First-principles data

## Ag3Hf3S8 (space group R-3m)
r2SCAN meta-GGA results
resistivity times mean free path along worst axis: 53.3 ×10⁻¹⁶ Ω m²